First-principles data

Crystal, Space group, Case, Functional, Result
triclinic C12H4F4Cl2O2, P-1, -, rVV10, bulk modulus 12 GPa
orthorhombic In3Se, Imm2, -, r²SCAN, volume 27.4 Å³/atom
tetragonal F, I4/m, pressurized to 2 GPa, HSE06+D3(BJ), calculated band gap 5.95 eV
hexagonal Fe6Ge6Mn, P6/mmm, -1% [11-20] uniaxial strain, r²SCAN, lattice constant a 5.010 Å; lattice constant c 8.117 Å; density 7.824 g/cm³; mean distance to the nearest neighbour 2.518 Å; shortest distance from Mn to its first shell of neighbours 2.747 Å; longest distance from Mn to its first shell of neighbours 3.215 Å